Crystal	Case	Theory	Remark	mh* (harmonic average over directions) [m0]
GaS	sheet	r²SCAN+rVV10	doubtful	3.024